Computed values

crystal & space group & case & functional & remark & heat of formation [eV/atom] \\
\hline
Y$_5$PtTe$_4$ & #139 & - & vdW-DF-cx & doubtful: it includes the strain energy of another functional's geometry & -1.3 \\
MgHfTiO$_5$ & #36 & - & MACE-MPA-0 (machine-learned potential) & - & -3.3 \\
Nb2RhS6 & C2/m & - & LDA & doubtful: it includes the strain energy of another functional's geometry & -1.0 \\
Y5Bi4S & I4/m & - & r²SCAN & - & -1.3 \\
HfSn$_2$S$_6$ & #162 & - & LDA & doubtful: it includes the strain energy of another functional's geometry & -0.8 \\
La2Ir2Ga3 & C2/m & - & r²SCAN & - & -0.8 \\
Ir$_6$CoGa$_5$ & #71 & - & GGA-PBEsol & - & -0.3 \\
Al$_2$PAs & #122 & - & PET-MAD-S 1.6 (machine-learned potential) & - & -0.7 \\
CuAg$_2$O & #12 & - & BEEF-vdW & - & -0.1 \\
BaMgO$_2$ & #62 & - & r²SCAN & doubtful: it includes the strain energy of another functional's geometry & -2.8 \\
SnWMoS$_6$ & #8 & freestanding sheet, 1 ML & MACE-MPA-0+D3(BJ) (machine-learned potential) & - & -0.6 \\
Cu$_4$Si$_2$SeS$_5$ & #8 & - & HSE & - & -0.5 \\
CdHg$_2$S$_3$ & #9 & - & BLYP+D3 & doubtful: it includes the strain energy of another functional's geometry & -0.7 \\
Cs$_2$Rb$_2$K$_4$Pd$_3$PtTe$_8$ & #1 & - & rev-vdW-DF2 & doubtful: it includes the strain energy of another functional's geometry & -0.8 \\
BaPdO3 & P63mc & - & r²SCAN+rVV10 & - & -1.7 \\
LuScAg$_4$O$_8$ & #82 & - & SevenNet-0 (machine-learned potential) & - & -1.3 \\
Ca$_4$SbTe$_2$Br & #66 & - & HSE & doubtful: it includes the strain energy of another functional's geometry & -1.7 \\
Y$_4$ScS$_4$ & #87 & - & vdW-DF-cx & doubtful: it includes the strain energy of another functional's geometry & -1.9 \\
Co$_2$PtNi$_8$ & #12 & - & r²SCAN & - & 0.0 \\
Ti$_2$ZnGe$_3$ & #38 & - & r²SCAN & - & -0.4 \\
Zr$_2$InAl & #139 & - & optPBE-vdW & doubtful: it includes the strain energy of another functional's geometry & -0.4 \\
Cr$_2$Sn$_3$Si & #5 & - & PET-OMat-S (machine-learned potential) & not the ground state; doubtful: it relaxed to a cell whose proportions differ from the given one's by over 8% & 0.4 \\
BaBePH & #156 & - & r²SCAN+D4 & - & -0.8 \\
rhombohedral barium bismuthate & - & - & vdW-DF-C09 & - & -2.1 \\
CdHgS$_2$ & #122 & - & LDA & doubtful: it includes the strain energy of another functional's geometry & -0.4 \\
MnNiSTe & #160 & - & r²SCAN+rVV10 & - & -0.6 \\
Pt$_3$Ag$_5$ & #65 & - & LDA & doubtful: it includes the strain energy of another functional's geometry & 0.1 \\
Hf$_4$MoPd$_3$ & #123 & - & GGA-PBEsol & - & -0.5 \\
YZr$_3$C$_2$S$_2$ & #156 & - & N12 & doubtful: it includes the strain energy of another functional's geometry & -1.3 \\
BaPbFeNbO$_6$ & #216 & - & LDA & doubtful: it includes the strain energy of another functional's geometry & -2.5 \\
HfZr$_3$Ti$_4$Pd$_4$ & #107 & - & PET-OMat-S (machine-learned potential) & - & -0.5 \\
V5Al3 & I-4m2 & - & HSE & doubtful: it includes the strain energy of another functional's geometry & -0.3 \\